Computed values

Calculations on Cl/Al(111) with 4.8 Cl atoms nm⁻² adsorbed on the originally clean surface (0.83 nm² cell) with r2SCAN+rVV10 (remark: a rebuilt layer, which a real surface needn't reach; from a provisional projection) yield a mean ICOHP of the intact back bonds to Al before the modification (surface Al bonded to 1 Cl of the added atoms) of -1.94 eV and a mean ICOHP of the intact back bonds to Al after the modification (surface Al bonded to 1 Cl of the added atoms) of -1.99 eV.